DFT results

According to r2SCAN+D3(BJ), Na2HCl in R-3m has a mean electron effective mass of 0.54 electron masses.

According to PBE, magnesium zinc oxide (MgZn5O6) in Cm has a mean electron effective mass of 0.19 electron masses.